TASK predicts that Zr3Pd2Ni2Bi2Sb2 (Pm) has a near-Fermi-level density of states (DOS, window half-width ≈ 0.4 eV) of 0.384 states/eV per atom.
PBEsol gives CoPt4Ni3Si4 (Pm, #6) a volume per atom of 12.5 A^3/atom.
LDA gives ZrTaAg8 (C2/m) a volume per atom of 16.6 A^3/atom.
r2SCAN+D3(BJ) predicts that RbLiSe (P4/nmm, #129) (-1.2% uniaxial strain along [100]) has a volume per atom of 25.7 A^3/atom.
WC predicts that Sc2NbB6 (P6/mmm, #191) (+5.4% shear strain between [11-20] and [1-100]) has a near-Fermi-level density of states (DOS, window half-width ≈ 0.2 eV) of 0.190 states/eV per atom.
vdW-DF2 predicts that CsVCl3 (P63/mmc, #194) (+1% biaxial strain in the (0001) plane) (remark: doubtful: the run may have ended in a false, metastable or unconverged electronic or spin state) has a max. atomic spin moment ms of 2.109 μ_B. Experimentally, unstrained CsVCl3 (CsNiCl3 type, P63/mmc) has an ordered moment of 1.9 μB (single crystal, for V, extrapolated to 0 K).
r²SCAN predicts that Sc4CoCu3 (P4/mmm, #123) has a volume per atom of 16.6 A^3/atom.
PBEsol gives TaTiRu2 (P4/mmm) a volume per atom of 14.8 A^3/atom.
PBEsol gives LaCeCu2Si2 (P-6m2, #187) a lattice constant a of 4.157 Å, a lattice parameter c of 15.96 Å, a density ρ of 6.427 g/cm3 and a mean distance to the closest neighbouring atom of 2.632 Å.
PBEsol gives LiScSe2 (P3m1, #156) (remark: without LO-TO splitting) an ω_max(Γ) of 379 1/cm.
r2SCAN+D3(BJ) predicts that SiTe (Imma, #74) (on the lattice of SiSe) has a near-Fermi-level density of states (DOS, window half-width ≈ 0.2 eV) of 0.184 states/eV per atom and an average electron speed at the Fermi level of 4.311 10⁵ m/s.
PBEsol predicts that PdNiSb4 (P4/mmm) has a near-Fermi-level density of states (DOS, window half-width ≈ 0.2 eV) of 0.315 states/eV per atom.